MgY2CoO6 (R-3) | HSE | net magnetization: 0.1 Bohr magnetons per atom
Au2Ga2Sb (P63/mmc, hexagonal), (0001) slab, 19.2-Å-thick slab | PBEsol+D3(BJ) | computed VBM–CBM gap: 0.0 eV
LaPd2Sn2 (C2/m, monoclinic) | GGA-PBEsol (remark: without LO-TO splitting) | highest optical phonon frequency at Γ: 212 cm⁻¹
Nb5Te4 (I4/m), Se substituting for Te, 1 in 12 | r2SCAN+SOC | near-Fermi-level density of states (DOS, window half-width ≈ 0.4 eV): 0.594 states/eV per atom